[DFT-r2SCAN] L12 Ni3Ge (space group Pm-3m), at 12 GPa (remark: without LO-TO splitting): top zone-centre optical mode = 330 cm^-1
[GW (G₀W₀@PBE)] β-trilithium antimonide: calculated band gap Eg = 1.40 eV [measured: band gap 1.25 eV (β)]